1. 2H-WS2 [P63/mmc], Zn on W's site: DD-RSH-CAM shortest Zn–S bond length, q = 0 2.47 Å, magnitude of the Zn displacement from its lattice site for defect charge 0 0.12 Å, shortest Zn–S bond length, q = -1 2.47 Å, magnitude of the Zn displacement from its lattice site for defect charge -1 0.07 Å, shortest Zn–S bond length, q = -2 2.45 Å, magnitude of the Zn displacement from its lattice site for defect charge -2 0.03 Å
2. rhombohedral molybdenum disulfide, substitutional zinc on the molybdenum site (Zn_Mo): HSE06 shortest Zn–S bond length, q = 0 2.46 Å, magnitude of the Zn displacement from its lattice site for defect charge 0 0.06 Å, shortest Zn–S bond length, q = -1 2.46 Å, magnitude of the Zn displacement from its lattice site for defect charge -1 0.03 Å, shortest Zn–S bond length, q = -2 2.46 Å, magnitude of the Zn displacement from its lattice site for defect charge -2 0.05 Å